DFT results

| Crystal | Symmetry | System | Functional | Result |
|---|---|---|---|---|
| Sr₈RuRhO₁₂ | R3̄ | - | GGA-PBEsol | maximum local spin moment 1.749 Bohr magnetons |
| MnFe₈Ni₃ | Pmmm | - | MS1 | formation energy per atom -0.03 eV/atom |
| Ti10ON | P-1 | -1% uniaxial strain along [001] | PET-OMat-S (machine-learned potential) | mean atomic volume 15.0 Å³/atom |
| Ag₇Ge | Fm3̄m | +0.5% (001) biaxial strain | GGA-PBEsol | density of states within about 0.2 eV of the Fermi energy 0.273 states/eV per atom; strain energy per atom 0.130 meV/atom; mean in-plane stress (negative in compression) 0.348 GPa |